Simulation summary

At the DFT-r2SCAN level, AlThGe [I41md] shows a shear elastic modulus of 40 GPa and a modulus of elasticity of 107 GPa.
According to DFT-r2SCAN, AgCu7 [P4/mmm] has a shear elastic modulus of 47 GPa and a modulus of elasticity of 129 GPa.